Formula; Symmetry; Method; Result
FeCu4SeS3; Cm; r2SCAN; "mean interatomic distance between sulfur and its 5 nearest neighbouring atoms 2.295 angstrom; mean interatomic distance between selenium and its 5 nearest neighbouring atoms 2.421 angstrom"
ordered LaPSe0.875S0.125; Pm; r2SCAN; "mean interatomic distance between sulfur and its 5 nearest neighbouring atoms 3.045 angstrom; mean interatomic distance between selenium and its 5 nearest neighbouring atoms 3.039 angstrom"
ordered YAgTe1.5S0.5; Cm; r2SCAN; "mean interatomic distance between sulfur and its 5 nearest neighbouring atoms 2.787 angstrom; mean interatomic distance between tellurium and its 5 nearest neighbouring atoms 2.988 angstrom"
NaAg3ZrSe2S2; Cmm2; HSE06; mean interatomic distance between sulfur and its 5 nearest neighbouring atoms 2.615 angstrom